Simulation summary

Compound & Case & Functional & Remark & out-of-plane IR intensity per cell [km/mol] \\
\hline
bare α-quartz SiO2(0001), closed by siloxane bridges & band of the rock of CH3 bonded to Si (mixed with the antisymmetric Si-C stretch of CH3 bonded to Si; the 3rd highest in wavenumber of 3 such; 2 modes per cell) at the reacting site after the step SiMe3(NMe2) → SiMe3* + NMe2*, 1.4 nm² cell & r2SCAN+rVV10 & not checked against measurements; the product may have lower forms & 0.0 \\